Simulation summary

Calculations on Co2SiO4 (space group Pnma) with optB88-vdW yield a heat of formation of -1.71 eV/atom. Experimentally, it has a formation enthalpy of -1406.7 kJ/mol (olivine, 298.15 K).
With HSE06, we obtain for RbAuI3 (space group C2/m) a heat of formation of -0.76 eV/atom.